With PET-OMAD-S (machine-learned potential), we obtain for Hf2Si2PI (space group P4mm) a bulk modulus of 59 GPa.